[r2SCAN] wurtzite BeO, B(Be), q = -1, B displaced from the lattice site after relaxation: 4th shortest B···O contact distance among O atoms adjacent to B or to its initial position = 2.65 Å, stretching constant k(B–O) for the 4th nearest O among atoms neighboring B or its starting site = -1.0 eV/Å²
[HSE06] cassiterite (SnO2), B(Sn), charge state -1, B relaxed off-center, resembling an interstitial–vacancy pair: d(B–O) for the nearest O atom among the neighbours of B and of its original site = 1.40 Å, k_stretch(B–O) for the O closest to B among those adjacent to it or to its initial site = 18.6 eV/Å², boron–oxygen separation (2nd–3rd closest O atoms neighbouring B or its initial position) = 1.41 Å, spring constant for stretching between boron and each of the 2nd through 3rd closest oxygen atoms adjacent to it or to its initial position = 17.1 eV/Å², B–O distance (4th to 5th nearest O among the neighbors of B and of its initial site) = 2.89 Å, stretching constant k(B–O) for the 4th–5th nearest O among atoms neighboring B or its starting site = -1.1 eV/Å²